{"formula": "Ge adatom on Cu(100)", "xc": "transition-state theory on PBEsol with r2SCAN+rVV10's prefactor", "remark": "the same calculation in r2SCAN+rVV10 missed its lab check on barriers; the prefactor is assumed, and may be tenfold off", "rate per path of exchange with a surface atom (25 °C) [s⁻¹]": 0.48, "rate per path of exchange with a surface atom (100 °C) [s⁻¹]": 190, "rate per path of exchange with a surface atom (250 °C) [s⁻¹]": 170000, "rate per path of exchange with a surface atom (400 °C) [s⁻¹]": 7.5e+06}
{"formula": "a single Co adatom on Ta(110) with Ti in a quarter of its top layer", "xc": "transition-state theory on PBEsol", "remark": "not checked against measurements; functionals disagree on its spin; the added element's arrangement is assumed; the prefactor is assumed, and may be tenfold off", "rate per path of exchange with a surface atom (25 °C) [s⁻¹]": 1.6e-06, "rate per path of exchange with a surface atom (100 °C) [s⁻¹]": 0.0067, "rate per path of exchange with a surface atom (250 °C) [s⁻¹]": 93, "rate per path of exchange with a surface atom (400 °C) [s⁻¹]": 18000}
{"formula": "single Cu atom adsorbed on a pseudomorphic Co bilayer on Rh(111)", "xc": "transition-state theory on RPBE with PBEsol's prefactor", "remark": "not checked against measurements; the adatom is metastable, as it's lower once it enters or rearranges the surface; the added element's arrangement is assumed; the prefactor is assumed, and may be tenfold off", "rate per path of exchange with a surface atom (25 °C) [s⁻¹]": 1.3, "rate per path of exchange with a surface atom (100 °C) [s⁻¹]": 380, "rate per path of exchange with a surface atom (250 °C) [s⁻¹]": 240000, "rate per path of exchange with a surface atom (400 °C) [s⁻¹]": 8.8e+06}
{"formula": "a single Pt adatom on Mo(100)", "xc": "transition-state theory on PBEsol", "remark": "the same calculation in r2SCAN+rVV10 missed its lab check on barriers; a lower route may have been missed; probably depends on the cell's size; the prefactor is assumed, and may be tenfold off", "rate per path of exchange with a surface atom (25 °C) [s⁻¹]": 0.00065, "rate per path of exchange with a surface atom (100 °C) [s⁻¹]": 0.85, "rate per path of exchange with a surface atom (250 °C) [s⁻¹]": 3100, "rate per path of exchange with a surface atom (400 °C) [s⁻¹]": 290000}
{"formula": "Cu adatom on Nb(100)", "xc": "transition-state theory on RPBE with r2SCAN+rVV10's prefactor", "remark": "the same calculation in r2SCAN+rVV10 missed its lab check on barriers; the prefactor is assumed, and may be tenfold off", "rate per path of exchange with a surface atom (25 °C) [s⁻¹]": 8.3e-06, "rate per path of exchange with a surface atom (100 °C) [s⁻¹]": 0.028, "rate per path of exchange with a surface atom (250 °C) [s⁻¹]": 290, "rate per path of exchange with a surface atom (400 °C) [s⁻¹]": 49000}